Formula  Space group  System  Functional  Surface energy [J/m2]
LaPt5Ge2  Immm, no. 71  (121) face  r²SCAN  1.08